At the DFT-r2SCAN level, ordered Ti0.25Zr0.75N in Pmmm shows a density of states N(E) averaged over approximately EF ± 0.2 eV of 0.357 states/eV per atom.
According to PET-OMat-S (machine-learned potential), Cs2MoOF5 in I4mm has a cell volume per atom of 22.9 Å³/atom.